Calculated properties

compound; space group; method; remark; result
monoclinic Ta2Nb5W5; C2/m; r2SCAN; -; formation energy from the elements 0.0 eV/atom
orthorhombic NbMnSi; Pnma; r2SCAN; -; "abs(C_Q) for Mn 9.90 MHz; position of the highest-frequency peak in the manganese NQR spectrum 2.74 MHz; V_zz at the Si nucleus 0.42 ×10²¹ V/m²; quadrupole asymmetry parameter for silicon 0.41"
tetragonal Ba2SrCu2; P4/mbm; r2SCAN; -; "mean Bader charge on barium atoms 0.93 e; mean Bader charge on strontium atoms 0.61 e; mean Bader charge on copper atoms -1.23 e"
monoclinic HfNiZn11; C2/m; r2SCAN; -; "rigidity modulus 61.9 GPa; E 157 GPa; ν 0.27; D_calc 8.67 g cm⁻³; B 115 GPa; elastic anisotropy (universal index) 0.28"
tetragonal Na6BaO4; P4_2/nmc; r2SCAN; -; "Ba 5p PDOS per atom integrated over occupied states 5.9; normalized first moment of the occupied Ba 5p projected density of states about the VBM -10.54 eV; O 2p PDOS per atom integrated over occupied states 5.4; normalized first moment of the occupied O 2p projected density of states about the VBM -0.73 eV"
monoclinic Au8Zn3; C2/m; r2SCAN; -; "Au 5d partial density of states at the Fermi level per eV per Au atom 0.060; Zn 3d partial density of states at the Fermi level per eV per Zn atom 0.005"
monoclinic SrZnCo2F8; P2/m; r2SCAN+U shifted to the HSE06 gap; -; "n(589 nm) at 23° from the a axis 1.50; index of refraction at 589 nm for light polarized 25° from the c-axis 1.52; real part of the refractive index for E ∥ b at 589 nm 1.54"
orthorhombic TaCrAl; Imma; r2SCAN; -; magnitude of m_s(Cr) with SOC 2.22 μB
monoclinic Na2Ag2USe4; C2/m; r2SCAN; -; magnetisation μ_0M 0.10 T
Heusler Ni2MnSb; Fm-3m; r2SCAN; -; "optical reflectivity R at 450 nm 48 %; optical reflectivity R at 550 nm 43 %; optical reflectivity R at 633 nm 39 %; optical reflectivity R at 650 nm 40 %"
monoclinic NaBiCl4; C2/c; r2SCAN + spin-orbit coupling; -; "spin splitting of the valence band 0.00 meV; α (VB spin splitting) 0.00 eV Å; SOC-induced conduction-band spin splitting 0.00 meV; spin-splitting coefficient α for conduction electrons 0.00 eV Å"
EuAs2O6; P-31m; r2SCAN+U; -; average spin moment per Eu atom including induced moments 7 μB
rhombohedral Ag6SbF12; R-3; r2SCAN; -; "V_zz at the Ag nucleus -5.40 ×10²¹ V/m²; quadrupole asymmetry parameter for silver 0.83; V_zz at the Sb nucleus 0.30 ×10²¹ V/m²; quadrupole asymmetry parameter for antimony 0.00; abs(C_Q) for Sb 3.92 MHz; position of the highest-frequency peak in the antimony NQR spectrum 1.18 MHz"
CeCl6F2; P-1; r2SCAN+rVV10; -; "effective mass of holes at 4° to the a-axis 2.0 m_e; hole effective mass m_h* at 2° from [010] 16 m_e"
trigonal SrCaPCl; P3m1; r2SCAN+rVV10; -; "abs(C_Q) for Cl 1.43 MHz; position of the highest-frequency peak in the chlorine NQR spectrum 0.714 MHz"
VNi9Sb2; P4/mmm; r2SCAN; -; calculated band gap with SOC 0.00 eV
monoclinic Na2MoS4; P2_1/m; r2SCAN+rVV10; -; "hole effective mass along b 0.80 m_e; effective mass of holes at 16° to the a-axis 2.0 m_e; hole effective mass at 16° from the normal to the ab plane 4.5 m_e"
monoclinic Cu4VCl6F; Cm; r2SCAN+U; -; "distance between the nearest copper and fluorine atoms 2.06 Å; distance between the nearest copper and chlorine atoms 2.25 Å; distance between the nearest vanadium and chlorine atoms 2.43 Å"
CuTeCl6; C2; HSE06; -; "calculated E_g^dir 2.11 eV; calculated band gap with SOC 2.05 eV"
tetragonal PuAu2Si2; I4/mmm; r2SCAN; -; "real part of the dielectric function at 633 nm 1.5; imaginary part of the dielectric function at 633 nm 17"
monoclinic In3SnSe6; P2_1/m; r2SCAN+rVV10; elastically unstable; "C11 51.3 GPa; C12 19.3 GPa; C13 15.8 GPa; C22 109 GPa; C23 21.6 GPa; C33 40.3 GPa"
tetragonal La5PSe4; I4/mmm; r2SCAN+rVV10; -; incompressibility 76 GPa
Ho6Zn23; Fm-3m; r2SCAN; -; "first-neighbor distance r(Zn–Zn) 2.55 Å; distance between the nearest holmium and zinc atoms 3.04 Å"
tetragonal LiRhP; P4/nmm; r2SCAN; -; V/N 15 A^3/atom
AgRuSbO6; C2/c; HSE06; -; calculated energy gap 1.2 eV
YScSe3; Pnma; r2SCAN; -; "hole effective mass along b 0.24 m_e; m_h* along c 1.1 m_e; m*_h,a 1.7 m_e"
cubic Na3SbO3; I-43m; r2SCAN; -; "V_zz at the Na nucleus 1.44 ×10²¹ V/m²; quadrupole asymmetry parameter for sodium 0.35; abs(C_Q) for Na 3.62 MHz; position of the highest-frequency peak in the sodium NQR spectrum 1.85 MHz; V_zz at the Sb nucleus -28.2 ×10²¹ V/m²; quadrupole asymmetry parameter for antimony 0.00"
InCrF6; C2/m; r2SCAN+U+rVV10; -; "mean Bader charge on indium atoms 2.23 e; mean Bader charge on chromium atoms 2.08 e; mean Bader charge on fluorine atoms -0.72 e"
hexagonal La3MnGaSe7; P6_3; r2SCAN+rVV10 shifted to the HSE06 gap; -; "energy at which direct absorption first reaches 1 per micrometre 2.84 eV; calculated absorption threshold measured from the band-gap energy 0.20 eV; energy at which direct absorption first reaches 10 per micrometre 3.18 eV; α at 589 nm (direct transitions only) 0.00 per μm; ideal solar cell efficiency for a 0.5 μm thick absorber with direct absorption only 6.0 %"
Tl2NpPuS4; P2/m; r2SCAN+rVV10; -; "hole effective mass along b 0.39 m_e; m*_h,a 3.7 m_e"
rhombohedral RbLaIn2Br6; R3; HSE06; -; calculated energy gap 3.9 eV
hexagonal NiRh3Ir3; P6_3/m; r2SCAN; -; calculated energy gap 0.0 eV